According to transition-state theory on optB88-vdW//r2SCAN+rVV10, bis(ethylcyclopentadienyl)ruthenium adsorbed on a full inhibitor layer of hexafluoroacetylacetone (enol) (bound by Hhfac + NH2* → C5HO2F6* + NH3; 1.7 per nm²) on amorphous Si$_3$N$_4$ film surface with NH$_2$ and NH site densities of 4.3 and 4.3 nm⁻², respectively (1.16 nm² cell) (remark: not checked against measurements; one patch of a glass that a learned potential made; the slab has a lower form; with estimated vibrations) has an Arrhenius desorption activation energy of the intact molecule at 250 °C of 0.79 eV, a log10[k$_{des}$,mol (s⁻¹)] at 150 °C of 8.8, a log10[k$_{des}$,mol (s⁻¹)] at 250 °C of 10.6 and a log10[k$_{des}$,mol (s⁻¹)] at 350 °C of 11.8.
According to transition-state theory on ωB97M-V//r2SCAN+rVV10, bis(ethylcyclopentadienyl)ruthenium adsorbed on a full inhibitor layer of aniline (bound by aniline + OH* → C6H6N* + H2O; 4.5 per nm²), less one molecule per cell, on non-crystalline Al$_2$O$_3$ with 7.2 surface OH groups per square nanometer (1.11 nm² cell) (remark: not checked against measurements; crowded by its periodic images; one patch of a glass that a learned potential made; the slab has a lower form; with estimated vibrations) has an Arrhenius desorption activation energy of the intact molecule at 250 °C of 0.73 eV, a log10[k$_{des}$,mol (s⁻¹)] at 150 °C of 9.6, a log10[k$_{des}$,mol (s⁻¹)] at 250 °C of 11.2 and a log10[k$_{des}$,mol (s⁻¹)] at 350 °C of 12.4.
According to transition-state theory on optB88-vdW//r2SCAN+rVV10, bis(acetylacetonato)dicarbonylruthenium adsorbed on a full inhibitor layer of acetic acid (bound by AcOH + OH* → C2H3O2* + H2O; 3.4 per nm²) on non-crystalline SiO$_2$ with 4.1 surface OH groups per square nanometer (1.45 nm² cell) (remark: not checked against measurements; crowded by its periodic images; one patch of a glass that a learned potential made; the slab has a lower form; with estimated vibrations) has an Arrhenius desorption activation energy of the intact molecule at 250 °C of 1.29 eV, a log10[k$_{des}$,mol (s⁻¹)] at 150 °C of 3.3, a log10[k$_{des}$,mol (s⁻¹)] at 250 °C of 6.3 and a log10[k$_{des}$,mol (s⁻¹)] at 350 °C of 8.2.
At the transition-state theory on optB88-vdW//r2SCAN+rVV10 level, MoCl5 adsorbed on a full inhibitor layer of butylphosphonic acid (bound by BuPO3H2 → PC4H10O3* + ½ H2; 5.7 per nm²), less one molecule per cell, on bare Ru(0001) (1.57 nm² cell) (remark: not checked against measurements; each molecule is taken to wait as the bound ion; the adsorbed precursor is ionized, so this holds only at about one per cell; the reference layer relaxed to a lower form; with estimated vibrations) shows an Arrhenius desorption activation energy of the intact molecule at 400 °C of 1.80 eV, a log10[k$_{des}$,mol (s⁻¹)] at 250 °C of -0.5, a log10[k$_{des}$,mol (s⁻¹)] at 400 °C of 3.4 and a log10[k$_{des}$,mol (s⁻¹)] at 550 °C of 5.8.
According to transition-state theory on r2SCAN+rVV10, tetrakis(dimethylamido)hafnium adsorbed on a full inhibitor layer of hexanethiol (bound by HexSH + OH* → C6H13S* + H2O; 4.2 per nm²) on non-crystalline HfO$_2$ with 6.7 surface OH groups per square nanometer (1.19 nm² cell) (remark: not checked against measurements; one patch of a glass that a learned potential made; with estimated vibrations) has an Arrhenius desorption activation energy of the intact molecule at 250 °C of 0.63 eV, a log10 of the attempt frequency for molecular desorption in s⁻¹ at 250 °C of 19.1, a log10[k$_{des}$,mol (s⁻¹)] at 150 °C of 11.6 and a log10[k$_{des}$,mol (s⁻¹)] at 250 °C of 13.0.
At the transition-state theory on rev-vdW-DF2//r2SCAN+rVV10 level, tricarbonyl(1,3-cyclohexadiene)ruthenium adsorbed on clean TiN(100) surface (1.16 nm² cell) (remark: not checked against measurements) shows an Arrhenius desorption activation energy of the intact molecule at 250 °C of 1.05 eV, a log10[k$_{des}$,mol (s⁻¹)] at 150 °C of 7.8, a log10[k$_{des}$,mol (s⁻¹)] at 250 °C of 10.2, a log10[k$_{des}$,mol (s⁻¹)] at 350 °C of 11.8 and a log10[k$_{des}$,mol (s⁻¹)] at 450 °C of 13.0.
At the transition-state theory on rev-vdW-DF2//r2SCAN+rVV10 level, MoOCl4 adsorbed on a full inhibitor layer of butanal (bound by butanal → C4H7O* + ½ H2; 5.9 per nm²) on bare Mo(110) (1.54 nm² cell) (remark: not checked against measurements; each molecule is taken to wait as the bound ion; the adsorbed precursor is ionized, so this holds only at about one per cell; with estimated vibrations) shows an Arrhenius desorption activation energy of the intact molecule at 400 °C of 1.52 eV, a log10[k$_{des}$,mol (s⁻¹)] at 250 °C of 1.9, a log10[k$_{des}$,mol (s⁻¹)] at 400 °C of 5.2 and a log10[k$_{des}$,mol (s⁻¹)] at 550 °C of 7.3.
According to transition-state theory on r2SCAN+rVV10, (cyclopentadienyl)tris(dimethylamido)zirconium adsorbed on a full inhibitor layer of aniline (bound by aniline → C6H6N* + ½ H2; 2.0 per nm²) on bare W(110) (1.48 nm² cell) (remark: not checked against measurements; its electronic state is in doubt; with estimated vibrations) has an Arrhenius desorption activation energy of the intact molecule at 250 °C of 1.00 eV, a log10 of the attempt frequency for molecular desorption in s⁻¹ at 250 °C of 19.0, a log10[k$_{des}$,mol (s⁻¹)] at 150 °C of 7.0, a log10[k$_{des}$,mol (s⁻¹)] at 250 °C of 9.3 and a log10[k$_{des}$,mol (s⁻¹)] at 350 °C of 10.9.